Simulation summary

Q: What does PET-OMAD-S (machine-learned potential) give for MoRu3 (P63/mmc)?
A: The volume per atom is 13.8 A^3/atom.

Task: estimate the hybrid DFT (HSE06) result for Ga₂PdY₃ (P4/mmm, no. 123) (remark: without LO-TO splitting).
Answer: highest-frequency Γ mode without LO–TO splitting 177 cm^-1

Task: estimate the DFT (PBEsol) result for BiLaO₆Ti (P312, no. 149) (on the lattice of LaZrBiO6).
Answer: min. optical phonon freq. at Γ (imag. as negative) 53.77 cm^-1

Task: estimate the PET-OMat-S (machine-learned potential) result for CaIn₂O₆Sn (R3, no. 146) (at 9 GPa).
Answer: volume per atom 12.8 A^3/atom